W(110), with half a layer of O in threefold hollows (2×1), aniline adsorbed, 1.13 nm² cell, gas at 10 Pa; transition-state theory on rev-vdW-DF2//r2SCAN+rVV10 (remark: not checked against measurements); lg θeq for molecular adsorption at 250 °C, with no reactions considered: -3.5
bond scission of adsorbed BHOH that gives BOH* and H* on ruthenium (0001); harmonic transition-state theory on r2SCAN+rVV10//rev-vdW-DF2 (remark: the same calculation in rev-vdW-DF2 missed its lab check on barriers); log10(k_rev/s⁻¹) at 300 °C, per site at unit coverages: 10.9
amorphous InGaZnO4 of low density (4.75 g/cm³), In atom (with a share of the trapped electrons; neighbours O at 2.15, 2.27 and 2.28 Å; nearest metal In at 3.06 Å; 2.64 Å from the defect) at interstitial H (charge -1; as a hydroxyl; nearest metals Ga at 2.3 Å, Zn at 2.4 Å, In at 2.6 Å, Zn at 2.9 Å and In at 3.0 Å); LAK ΔSCF on r2SCAN geometries (remark: not checked against measurements; a learned potential made the glass; metals trap two of the electrons, and in HSE06 such forms are almost never as stable as charge +1; without the cell's charged background, about 0.2 eV higher per unit of positive charge); In 3d core-level shift (CLS) from the mean In binding energy in the pristine film: -0.54 eV
Lu-doped wurtzite AlN with Lu on 8.33% of cation sites, (0001)-oriented film at -2% epitaxial strain, biaxial, one Al44Lu4N48 special quasirandom structure, uniform switching through the hexagonal layered (h-BN-type) phase; DFT-LDA (remark: not checked against measurements); ΔEsw (switching barrier): 540.4 meV per formula unit; energy difference between the reversed and initial states at fixed dopant positions: 0.2 meV per formula unit; half of the polarisation reversal 2P_s along the c-axis: 139.9 μC/cm2
amorphous In-Ga-Zn-O (In:Ga:Zn = 5:1:6), O atom (bonded to 2 In and 1 Zn; 2.93 Å from the defect) at an O vacancy (charge +2; the missing O was bonded to 2 In and 2 Zn; nearest metals Zn at 2.0 Å, Zn at 2.4 Å, In at 2.4 Å, In at 2.7 Å and Zn at 3.0 Å); DFT (r2SCAN) (remark: such values missed their lab check; a learned potential made the glass; the sign means little, as η is near 1); ¹⁷O NMR quadrupolar coupling parameter C_Q: 3.41 MHz; asymmetry parameter of the nuclear quadrupole interaction: 1
aqueous cleavage of the Ge-Cl bond of Ge(OH)3-Cl by HF with H3O⁺, associative reaction path, 1 M etchant as a preformed complex, 3 added explicit waters; PBE0-D3(BJ)/SMD//B3LYP-D4 (remark: this method missed its lab check); Gibbs energy change ΔG for forming the prereaction complex from the separated reactants at 25 °C: 21.7 kJ/mol; Gibbs free energy of the first transition state (Ge-F bond formation and H transfer) relative to the separated reactants at 25 °C: 31.9 kJ/mol; ΔGIM relative to the sum of the isolated reactants (adduct intermediate, T = 25 °C): 22.6 kJ/mol; Gibbs free energy change ΔG on going from the separated reactants to the second TS (Ge–Cl scission) at 25 °C: 46.3 kJ/mol; Gibbs energy ΔG of the post-reactive complex relative to the reactants at infinite separation (25 °C): 39.5 kJ/mol
antipolar Pbca HfO2 co-doped with 6.25% Al and 3.12% Si on the cation sublattice and charge-compensated by 1.56% vacancies on the O sublattice, fully relaxed, single Hf29Al2SiO63 SQS; r2SCAN+rVV10; effective coordination of Al atoms: 5.7; average bond length of Al: 1.963 angstrom; effective coordination of Hf atoms: 6.7; average bond length of Hf: 2.125 angstrom; effective coordination of Si atoms: 4.0; average bond length of Si: 1.663 angstrom
monoclinic gallium oxide, Re_Ga center, lowest-energy configuration for each charge state; hybrid DFT (HSE06) (remark: the supercell may bias an open shell's anisotropy; not checked against measurements); ε(+2/+1) − E_VBM at ΔV/V = -1.5% (hydrostatic): 1.790 eV; ε(+2/+1) − E_VBM at ΔV/V = +1.5% (hydrostatic): 1.783 eV; (+2/+1) charge transition level above the VBM at -2% biaxial strain in the (001) plane: 1.833 eV; (+2/+1) charge transition level above the VBM at +2% biaxial strain in the (001) plane: 1.666 eV; (+2/+1) charge transition level above the VBM at -1% strain under uniaxial stress along [100]: 1.807 eV; (+2/+1) charge transition level above the VBM at +1% strain under uniaxial stress along [100]: 1.764 eV
dinickel silicide (space group Pnma), free-standing 0.64 nm diameter [001] nanowire, wire stoichiometry Ni14Si7, 21 atoms in the 1D unit cell, temperature 300 K, axial current flow; PBEsol on rescaled r2SCAN geometries (remark: not checked against measurements; very sensitive to the Fermi level); conductance in the ballistic limit: 2.25 G₀; Sharvin conductance per unit area: 0.548 ×10¹⁵ S/m²; (G_bal/A)/(G_bal/A)_bulk: 0.895; conductivity relative to bulk at the same constant relaxation time: 0.574
oxygen vacancy near the a-HfO2/a-InGaZn4O7 interface, site with 1 Ga and 2 Zn neighbors in amorphous InGaZn4O7, 4.0 Å away from interface 2; hybrid DFT (HSE06) (remark: one site in one model; one charge is only metastable; the glass itself may hold the carrier; includes a wider rearrangement of the stack; not converged with the cell's size; a lower structure may be missing; this method missed its lab check); +2/0 trap level above the valence band edge of amorphous HfO2: 2.73 eV; (+2/0) charge transition level below the CBM of amorphous HfO2: 2.82 eV
antipolar orthorhombic (Pbca) ZrO2 with Ca on 3.12% of the cation sites and Ta on 6.25% of the cation sites, stress-free, one quasi-random Zr29Ta2CaO64 cell; HSE06 on r2SCAN+rVV10 geometries (remark: not checked against measurements); energy relative to the polar o-phase (Pca2_1): -7.8 meV per formula unit
N occupying the oxygen site in amorphous 2:2:1 In-Ga-Zn oxide, 3-fold O site, pre-defect bonds to In of 2.05/2.07/2.14 Å; DD-PBE0 (remark: a learned potential made the glass; not checked against measurements, and a related check on crystals missed; one site in one model); (1-/1+) defect level below the bottom of the conduction band: 1.04 eV; (1-/1+) defect level above the top of the valence band: 2.32 eV
carbon on oxygen's site in a stack of monoclinic HfO2(001) sandwiched between Ti3AlC(001) electrodes, 1.5 Å from the outermost electrode layer at interface 1, site with 2 Hf + 1 Ti nearest neighbours, areal density 7.5×10¹³ cm⁻²; DFT (PBEsol) (remark: one site in one model; the defect moves or rebonds away from this site; not checked against measurements); formation energy E_form at the metal electrode's Fermi level (chemical potentials from graphite and the O2 molecule): 4.49 eV
one rhodium atom on a free-standing graphene sheet with a four-atom vacancy (a carbon atom and its three bonded neighbours removed); HSE06+rVV10 on r2SCAN+rVV10 geometries (remark: the same calculation in r2SCAN+rVV10 missed its lab check); −ΔE_ads at the most stable site, relative to the free atom: 4.86 eV; ΔE at the most stable site, relative to an adatom on the defect-free sheet: -3.59 eV
the gas-phase dissociation AlBr3(PMe3)⁻ → AlBr2(PMe3) + Br⁻; ωB97M-V//ωB97X-D3(BJ) (remark: not checked against measurements); ΔE of dissociation at 0 K: 1.47 eV
free-standing HfO2 slab (parent phase: tetragonal P42/nmc, orientation: (101), cation layers: 6), indexed on a 3.6 × 3.6 × 5.2 Å cell, bare, doped with 1 Ta for Hf and 1 N for O per 45 Å² cell, dopants in the second cation layer; one-shot HSE06 on r2SCAN+rVV10 orbitals and geometries (remark: the same calculation in r2SCAN+rVV10 missed its lab check; includes the doped film's leaving its phase; the doped film is only metastable with the dopants in the middle); segregation energy from the film's middle (negative if favorable): -1.318 eV per Ta
interstitial O in amorphous In-Ga-Zn oxide (In:Ga:Zn = 2:1:1), at a site where it rests at charge 0 as a peroxide ion, with O bonded to In at 2.25 Å, In at 2.34 Å, and O bonded to In at 2.23 Å, In at 2.29 Å, In at 2.30 Å, Fermi level at the conduction band minimum, against ½O2; HISS (remark: a learned potential made the glass; not checked against measurements, and a related check on crystals missed; a single hole may be bound too weakly; one site in one model; a lower form of another sort isn't counted); formation energy in charge state -1: 0.02 eV
HF-modified H:Si0.5Ge0.5(100)-(2×1) (3.3 added HF/nm², originally one H per dimer atom), recoil ejection of GeH2 from the surface, T = 0 K, supercell area 1.22 nm², one trajectory following a 6.368 eV outward normal recoil of the whole GeH2 species, with its Ge atom 3.16 Å deeper than the topmost atom and 2 Ge–Si bonds to the surface; r2SCAN molecular dynamics; local moment μ(GeH2) (within atomic spheres, t = 309.34 fs): 0.00 Bohr magnetons; local moment μ(GeH2) (within atomic spheres, t = 405.34 fs): 0.00 Bohr magnetons; local moment μ(GeH2) (within atomic spheres, t = 510.34 fs): 0.00 Bohr magnetons; local moment μ(GeH2) (within atomic spheres, t = 627.34 fs): 0.00 Bohr magnetons
CH3-functionalized a-SiO2 with 4.1 Si-CH3 sites per nm², N atom (in a molecule with no bond to the surface; bonded to 2 C and Zr; one of 4 alike) of intact adsorbed Zr(NEtMe)4, coverage 0.69 × 10¹⁴ cm⁻²; HSE06 ΔSCF on r2SCAN+rVV10 geometries (remark: its lab check passed, but had no case like this; one small patch, and a learned potential made the glass); binding energy Eb of the nitrogen 1s level with respect to the vacuum level of the surface without adsorbates (calibrated to one measured line): 401.82 eV
Ga-Zn-O in the amorphous phase (Ga:Zn at. ratio 5:1), O atom (bonded to 2 Ga and 1 Zn; 3.69 Å from the defect) at an O vacancy (charge 0; the missing O was bonded to 2 Ga and 1 Zn; nearest metals Ga at 1.6 Å, Ga at 1.8 Å, Zn at 2.5 Å, Ga at 3.0 Å and Ga at 3.3 Å); DFT (r2SCAN) (remark: not checked against measurements; a learned potential made the glass; with the core hole its sign may differ); O 1s XPS binding energy shift (initial-state approximation) referenced to the mean of all O sites in the defect-free film: 0.29 eV; change in the atom's initial-state O 1s binding energy on introducing the defect: -0.06 eV
loss of the CH3C(O)CC(CH3)O ligand from Ir(CH3C(O)CC(CH3)O)* to the Ir(211) surface, leaving Ir*; optB88-vdW//rev-vdW-DF2 (remark: this method puts whole depositions too far uphill); reaction energy with each species adsorbed separately: -0.30 eV
hydroxylated monoclinic HfO2(001) surface bearing 7.6 bridging OH/nm², after 3.8 OH/nm² were substituted by F, reaction OH(surface) + HF(g) → F(surface) + H2O(g), 1.05 nm² supercell; HSE06//r2SCAN+rVV10 (remark: not checked against measurements); average reaction energy from zero to this coverage: -0.47 eV; mean energy of reaction for raising the coverage from 1.9 per nm² to this value: -0.45 eV
wurtzite Ga0.75Sc0.25N with Al on 16.7% of the cation sites, stress-free, one quasi-random Ga28Sc12Al8N48 cell; DFT (r2SCAN) (remark: not checked against measurements); longitudinal sound velocity v33^D: 7.67 km/s
crystalline InGaZnO4 (R3m) at a substitutional Hf doping level of 1.4×10²¹/cm³ (Ga-site fraction 11.1%), crystal with separate Ga and Zn layers, neutral dopants in a periodic supercell, undoped r2SCAN lattice parameters, without SOC; LAK on r2SCAN geometries (remark: not checked against measurements); ratio of doped to pristine band group velocity at the Fermi level, with supercell folding corrected for: 0.99; retained spectral weight (unfolded band, Fermi surface): 98 %; projection of the band onto Hf atoms at the Fermi surface: 1.1 %; wavefunction weight of the undoped band on the replaced atom at kF: 1.9 %